amorphous In-Ga-Zn oxide (In:Ga:Zn = 3:1:1), O atom (bonded to 1 In and 2 Ga; 2.86 Å from the defect) at an O vacancy (charge +2; the missing O was bonded to 2 In, 1 Ga and 1 Zn; nearest metals Zn at 2.3 Å, In at 2.5 Å, In at 2.7 Å, Ga at 2.9 Å and In at 3.1 Å) by LAK on r2SCAN geometries (remark: such values missed their lab check; a learned potential made the glass) → C_Q (e²qQ/h) of ¹⁷O 4.81 MHz
non-crystalline Ga-Zn oxide of metal composition Ga:Zn = 1:1, O atom (bonded to 3 Ga; 2.12 Å from the defect) at an O vacancy (charge +2; the missing O was bonded to 2 Ga and 1 Zn; nearest metals Ga at 2.0 Å, Ga at 2.1 Å, Zn at 2.5 Å, Ga at 3.3 Å and Ga at 3.4 Å) by LAK on r2SCAN geometries (remark: such values missed their lab check; a learned potential made the glass) → C_Q (e²qQ/h) of ¹⁷O 5.53 MHz
a-InGaZnO (In:Ga:Zn = 3:2:1), O atom (bonded to 2 In and 1 Ga; 3.65 Å from the defect) at an O vacancy holding one H (charge -1; as H on metal; the missing O was bonded to 1 In, 1 Ga and 2 Zn; nearest metals Ga at 1.8 Å, Zn at 1.8 Å, In at 2.4 Å, Zn at 2.4 Å and Ga at 2.6 Å) by LAK on r2SCAN geometries (remark: such values missed their lab check; a learned potential made the glass; it may ionize in a larger cell; metals trap two of the electrons, and in HSE06 such forms are almost never as stable as charge +1) → C_Q (e²qQ/h) of ¹⁷O 3.23 MHz
amorphous In-Ga oxide (In:Ga = 1:5), O atom (bonded to 3 Ga at 1.84 to 1.97 Å), defect-free, quenched sample 8 by LAK on r2SCAN geometries (remark: such values missed their lab check; a learned potential made the glass) → C_Q (e²qQ/h) of ¹⁷O 6.66 MHz
non-crystalline Ga-Zn oxide of metal composition Ga:Zn = 5:1, O atom (bonded to 3 Ga at 1.84 to 1.97 Å), defect-free, quenched sample 3 by r2SCAN with semicore states (remark: such values missed their lab check; a learned potential made the glass) → C_Q (e²qQ/h) of ¹⁷O 5.70 MHz
amorphous Ga2O3, O atom (bonded to 3 Ga; 3.51 Å from the defect) at an O vacancy with one H 2.4 Å away (charge -1; as H on metal; the missing O was bonded to 4 Ga; the metals nearest to the vacant site are Ga at 1.2 Å, Ga at 1.5 Å, Ga at 3.2 Å, Ga at 3.4 Å and Ga at 3.4 Å) by LAK on r2SCAN geometries (remark: such values missed their lab check; a learned potential made the glass; metals trap two of the electrons) → C_Q (e²qQ/h) of ¹⁷O 3.81 MHz
amorphous In-Zn oxide (In:Zn = 1:5), O atom (bonded to 4 Zn; 3.06 Å from the defect) at an O vacancy holding one H (charge -1; as H on metal; the missing O was bonded to 2 In and 2 Zn; nearest metals Zn at 1.8 Å, In at 2.3 Å, In at 2.4 Å, Zn at 2.7 Å and Zn at 3.6 Å) by r2SCAN (remark: such values missed their lab check; a learned potential made the glass; it may ionize in a larger cell; metals trap two of the electrons, and in HSE06 such forms are almost never as stable as charge +1) → C_Q (e²qQ/h) of ¹⁷O -2.30 MHz, η_Q 0.26
non-crystalline In-Ga oxide of metal composition In:Ga = 1:2, O atom (bonded to 3 Ga; 3.04 Å from the defect) at an O vacancy (charge 0; the missing O was bonded to 2 In and 2 Ga; nearest metals Ga at 1.5 Å, In at 1.8 Å, In at 2.2 Å, Ga at 2.5 Å and Ga at 3.7 Å) by HSE06 on r2SCAN geometries (remark: such values missed their lab check; a learned potential made the glass) → C_Q (e²qQ/h) of ¹⁷O 5.52 MHz
a-InGaZnO (In:Ga:Zn = 2:3:1), O atom (bonded to 2 Ga and 1 Zn at 1.80 to 2.37 Å), defect-free, quenched sample 3 by LAK on r2SCAN geometries (remark: such values missed their lab check; a learned potential made the glass; the sign means little, as η is near 1) → C_Q (e²qQ/h) of ¹⁷O -3.28 MHz
amorphous In-Ga oxide (In:Ga = 3:1), O atom (bonded to 3 In and 1 Ga; 3.68 Å from the defect) at interstitial H (charge +1; as a hydroxyl; nearest metals In at 2.5 Å, In at 2.7 Å, In at 2.9 Å, In at 3.0 Å and In at 3.1 Å) by r2SCAN (remark: such values missed their lab check; a learned potential made the glass) → C_Q (e²qQ/h) of ¹⁷O -1.98 MHz, η_Q 0.80
a-InGaZnO (In:Ga:Zn = 1:4:1), O atom (bonded to 1 In, 1 Ga and 1 Zn; 3.30 Å from the defect) at an O vacancy (charge 0; the missing O was bonded to 1 In and 2 Ga; nearest metals Ga at 1.8 Å, In at 1.8 Å, Ga at 2.6 Å, Ga at 3.3 Å and Ga at 3.3 Å) by HSE06 on r2SCAN geometries (remark: such values missed their lab check; a learned potential made the glass) → C_Q (e²qQ/h) of ¹⁷O 5.34 MHz
amorphous In2O3, O atom (bonded to 3 In; 2.18 Å from the defect) at interstitial H (charge -1; as a hydroxyl; nearest metals In at 2.6 Å, In at 2.7 Å, In at 2.7 Å, In at 2.9 Å and In at 3.5 Å) by r2SCAN (remark: such values missed their lab check; a learned potential made the glass; it may ionize in a larger cell; metals trap two of the electrons, and in HSE06 such forms are almost never as stable as charge +1; includes a lasting rearrangement of the glass) → C_Q (e²qQ/h) of ¹⁷O 4.57 MHz, η_Q 0.74
a-InGaZnO (In:Ga:Zn = 2:1:2), O atom (bonded to 2 In and 2 Zn at 1.96 to 2.25 Å), defect-free, quenched sample 7 by r2SCAN with semicore states (remark: such values missed their lab check; a learned potential made the glass) → C_Q (e²qQ/h) of ¹⁷O 1.37 MHz
a-InGaZnO (In:Ga:Zn = 1:3:6), O atom (neighbours Zn at 1.93 Å (which has 4 O), Zn at 1.97 Å (4 O), Zn at 1.98 Å (3 O), Zn at 2.01 Å (3 O); 1.94 Å from the defect) at an O vacancy with one H 4.2 Å away (charge -1; as H on metal; the missing O was bonded to 1 Ga and 3 Zn; the metals nearest to the vacant site are Zn at 1.4 Å, Zn at 1.4 Å, Zn at 1.6 Å, Zn at 3.4 Å and Zn at 3.4 Å) by HSE06 on r2SCAN geometries (remark: such values missed their lab check; a learned potential made the glass; metals trap two of the electrons, and in HSE06 such forms are almost never as stable as charge +1; the sign means little, as η is near 1) → C_Q (e²qQ/h) of ¹⁷O -2.27 MHz, η_Q 0.85
non-crystalline In-Zn oxide of metal composition In:Zn = 1:1, O atom (bonded to 1 In and 2 Zn; 3.27 Å from the defect) at an O vacancy holding one H (charge -1; as H on metal; the missing O was bonded to 1 In and 2 Zn; nearest metals Zn at 1.7 Å, Zn at 1.9 Å, In at 2.1 Å, Zn at 3.3 Å and Zn at 3.5 Å) by LAK on r2SCAN geometries (remark: such values missed their lab check; a learned potential made the glass; it may ionize in a larger cell; metals trap two of the electrons, and in HSE06 such forms are almost never as stable as charge +1) → C_Q (e²qQ/h) of ¹⁷O 4.47 MHz
a-InGaZnO (In:Ga:Zn = 2:1:3), O atom (bonded to 2 Ga and 1 Zn; 3.57 Å from the defect) at interstitial H (charge -1; as a hydroxyl; nearest metals Zn at 2.4 Å, Ga at 2.5 Å, Ga at 2.5 Å, Ga at 2.6 Å and Zn at 3.3 Å) by LAK on r2SCAN geometries (remark: such values missed their lab check; a learned potential made the glass; metals trap two of the electrons, and in HSE06 such forms are almost never as stable as charge +1; includes a lasting rearrangement of the glass) → C_Q (e²qQ/h) of ¹⁷O 4.21 MHz